Computed values

- cubic yttrium(III) oxide (Ia-3), Ge_Y-Si_Y pair, charge -2, C1 symmetry, atom: the defect's Si, with 3 O and 1 Ge as neighbours: r2SCAN on-site force constant (stiffest axis, with all other atoms held) 37.7 eV/Å², on-site force constant (middle axis, with all other atoms held) 30.3 eV/Å², on-site force constant (softest axis, with all other atoms held) 20.1 eV/Å²